DFT results

[DFT (r2SCAN)] O-deficient site (V_O) with added H close to the a-Al₂O₃/a-InGaZnO₄ interface, distance from interface 2 into the amorphous InGaZnO₄: 2.5 Å (remark: one site in one model; a nearby site is lower; a lower state of another sort isn't counted; a lower structure may be missing; the passivant doesn't stay bonded at the defect; binding against interstitial H probably comes from the glass's unlike sites, not an attraction; includes a wider rearrangement of the stack; its depth differs with its charge; not checked against measurements): hydrogen binding energy with respect to interstitial H 4.7 Å into amorphous InGaZnO₄ (positive = bound), Fermi level in the middle of the amorphous InGaZnO₄ band gap = 0.53 eV